DFT results

Within r2SCAN+rVV10, Ra2 S4 U1 [Pbam, #55] is found to have an absolute local spin moment on U including SOC of 1.79 Bohr magnetons and a net spin moment μS from a spin-orbit calculation of 1.90 μB per formula unit.
Co2 Pt2 Rh3 [Cmmm, #65] was studied in r²SCAN, where its absolute local spin moment on Co including SOC equals 2.26 Bohr magnetons and its absolute local spin moment on Pt including SOC equals 0.33 Bohr magnetons.